Computed values

At the DFT-r2SCAN level, the $\mathrm{La_{Hf}}$–$\mathrm{Y_{Hf}}$ pair in polar orthorhombic HfO$_2$ (Pca2$_1$) shows a metastable trap level E$_t$ − E$_v$ (0/-1) of 0.30 eV and a metastable trap level E$_t$ − E$_v$ (-1/-2) of 0.25 eV.